Mn2Fe3Al4 (P-3m1) / PBEsol / aggregate shear-wave velocity VS 3.434 km/s / elastic-constant Debye temperature TD 501.6 K
Ta2V2GaGe (C2/m) / PBEsol / aggregate shear-wave velocity VS 3.052 km/s / elastic-constant Debye temperature TD 412.3 K
Ag12In3Au (Im-3m) / PET-OMat-S (machine-learned potential) / aggregate shear-wave velocity VS 1.364 km/s / elastic-constant Debye temperature TD 172.9 K
Ti6CuAlGa (P-6) / r2SCAN / aggregate shear-wave velocity VS 3.749 km/s / elastic-constant Debye temperature TD 490.7 K
Mg4La4BiSb3O2 (Amm2) / MACE-MPA-0 (machine-learned potential) / aggregate shear-wave velocity VS 2.153 km/s / elastic-constant Debye temperature TD 247.5 K
Ba2CoVO6 (Fm-3m) / PBEsol / aggregate shear-wave velocity VS 3.054 km/s / elastic-constant Debye temperature TD 439.7 K
Cr16CoNi (C2/m) / MEAM (force field) / aggregate shear-wave velocity VS 3.900 km/s / elastic-constant Debye temperature TD 566.5 K
Sr2Cu3AuSn4 (P1) / SevenNet-0 (machine-learned potential) / aggregate shear-wave velocity VS 1.443 km/s / elastic-constant Debye temperature TD 169.1 K
Rb2K2ZnP2 (R3m) / PET-MAD-S 1.6 (machine-learned potential) / aggregate shear-wave velocity VS 1.808 km/s / elastic-constant Debye temperature TD 181.9 K
Ag2HgGeTeS3 (P1) / PET-OMAD-S (machine-learned potential) / aggregate shear-wave velocity VS 1.461 km/s / elastic-constant Debye temperature TD 167.9 K
TaTi2Fe3As3 (Amm2) / PET-OMat-S (machine-learned potential) / aggregate shear-wave velocity VS 2.732 km/s / elastic-constant Debye temperature TD 380.2 K
NbTa7Mo (Imm2) / SevenNet-l3i5 (machine-learned potential) / aggregate shear-wave velocity VS 1.367 km/s / elastic-constant Debye temperature TD 176.5 K